First-principles data

Crystal, Symmetry, System, Functional, Remark, Quadrupole coupling eQVzz/h of ⁸⁷Sr [MHz], Net spin on the atom (in its Voronoi cell) [electrons]
HfO2, Pca21, "Sr-Y pair (Sr_Hf–Y_Hf), charge 0, spin 1/2, about C1 symmetry, nucleus: Sr with 8 O at 2.33 to 2.86 Å, part of the defect, 2.47 Å from the atom with the most spin", PBEsol on HSE06 geometries, "a lower, rearranged state exists; the electron may be partly the host's own", -83.6, 0.000
tetragonal SrTiO3, I4/mcm, "Au on Ti's site, charge 0, spin 1/2, about C1 symmetry, nucleus: Sr with 12 O at 2.62 to 2.97 Å, 3.38 Å from the atom with the most spin", r²SCAN on HSE06 geometries, this charge is never the stable one; some of the distortion may be the host's own, 9.56, -0.001